DFT results

r²SCAN predicts that YCu2Al3 (space group P6/mmm) has an enthalpy of formation of -0.48 eV per atom.

r2SCAN+rVV10 gives RbK2Sn2Br7 (space group Imm2, No. 44) an enthalpy of formation of -1.37 eV per atom.

r²SCAN predicts that Sc8Se (space group P-62m, No. 189) has an enthalpy of formation of -0.40 eV per atom.

r²SCAN predicts that AgNpO4 (space group P21/c) has an enthalpy of formation of -2.01 eV per atom.

r²SCAN gives Mg6NiAg2 (space group P-62m, No. 189) an enthalpy of formation of -0.11 eV per atom.

r²SCAN predicts that FrCaAsO4 (space group P21/m) has an enthalpy of formation of -2.23 eV per atom.

r²SCAN predicts that Sr2SiS4 (space group Pnma) has an enthalpy of formation of -1.77 eV per atom.

r²SCAN gives Pd3Ge (space group Pnma) an enthalpy of formation of -0.44 eV per atom.